Computed values

When Sc2SbSe [P4/mmm] is calculated with MS-B86bl, the formation enthalpy is -1.26 eV atom⁻¹.